DFT results

Task: estimate the r²SCAN result for tetragonal Mn2NbAl [P4/mmm].
Answer: net moment 1.08 μB per atom

Q: What does r2SCAN shifted to the HSE06 gap give for rhombohedral potassium iodate?
A: The onset of direct absorption at 1 per μm is 3.64 eV, the calculated onset above band gap is 0.01 eV, the onset of direct absorption at 10 per μm is 4.24 eV, the direct absorption at 589 nm is 0.00 per μm and the efficiency of an ideal solar cell 0.5 μm thick by direct absorption is 0.7 %.

Task: estimate the r²SCAN result for tetragonal Sr2PdCu4Sb3 [P-4m2].
Answer: wavelength (dip in reflectance) 480 nm and reflectance (dip in reflectance) 40 %

Q: What does HSE give for orthorhombic ZnV2O(PO4)2 [Pnma]?
A: The calculated least direct gap is 2.56 eV.

Task: estimate the r²SCAN result for hexagonal UFeGa [P-62m].
Answer: states at the Fermi level per eV per atom of its element (U 6d) 0.56, states at the Fermi level per eV per atom of its element (U 5f) 1.73, states at the Fermi level per eV per atom of its element (Fe 3d) 0.77, states at the Fermi level per eV per atom of its element (Ga 4s) 0.027 and states at the Fermi level per eV per atom of its element (Ga 4p) 0.29

Task: estimate the r²SCAN result for orthorhombic Sc2Pt2CuZn [Ibam].
Answer: electrons per atom (filled shells, Zn 3d) 10 and band centre from the Fermi level (filled shells, Zn 3d) -7.66 eV

Task: estimate the r²SCAN result for tetragonal Ca2Zn4Ga3Ge [P-4m2].
Answer: reflectance (450 nm) 54 %, reflectance (550 nm) 54 %, reflectance (633 nm) 55 % and reflectance (650 nm) 56 %

Task: estimate the r²SCAN result for orthorhombic CaAl4S7 [Pmn21].
Answer: energy above hull 67 meV/atom, cohesive energy 4.50 eV/atom and density 2.22 g/cm³

Q: What does r2SCAN+rVV10 give for SbPO2F6 [P-1]?
A: The energy above hull is 0.0 meV/atom, the cohesive energy is 4.24 eV/atom, the density is 3.65 g/cm³ and the formation energy with spin-orbit coupling is -2.502 eV/atom.

Task: estimate the r2SCAN+rVV10 result for Ba2PdZn [R3m].
Answer: calculated band gap 0.00 eV

Task: estimate the r²SCAN result for orthorhombic ScIrGa4 [Cmcm].
Answer: colour CIELAB (L*) 81, colour CIELAB (a*) -1, colour CIELAB (b*) 2 and colour CIELAB (C*) 2

Task: estimate the r²SCAN result for V4Rh5Pt4 [I4/m].
Answer: states at Fermi level with spin-orbit coupling 0.81 per eV per atom and cohesive energy with spin-orbit coupling 5.51 eV/atom

Task: estimate the r²SCAN result for orthorhombic AgMnZrS4 [Imma].
Answer: mean Bader charge (Ag) 0.50 e, mean Bader charge (Mn) 1.35 e, mean Bader charge (Zr) 2.22 e and mean Bader charge (S) -1.02 e

In the lab, Co3Pt (hexagonal, P63/mmc) shows a saturation magnetisation of 1.38 T (298 K).
Q: What does r²SCAN give for orthorhombic Co3Pt [Pmmn]?
A: The magnetisation is 1.46 T and the spin polarisation at Fermi level is -51 %.

Task: estimate the r²SCAN result for orthorhombic Sc2HfRh3Ge3 [Amm2].
Answer: unscreened plasma energy of free electrons 3.89 eV, least unscreened plasma energy over polarisations 1.84 eV, lowest plasmon 17.72 eV, sunlight absorbed by an opaque piece 47 %, daylight through a 10 nm film 28 % and width of hyperbolic range 0.50 eV

Q: What does r2SCAN+rVV10 give for monoclinic Li2(O2)Br2 [C2/m]?
A: The electron mass (along a) is 6.3 m_e and the electron mass (along b) is 18 m_e.